Calculated properties

| Crystal | Space group | Theory | m_e* [mₑ] |
|---|---|---|---|
| tetragonal SnHgCuAgTe4 | I-4, #82 | hybrid DFT (HSE06) | 0.04 |